According to HSE06, Cs2Sr2STe2 (C2/m, no. 12) has a computed E_g of 3.2 eV.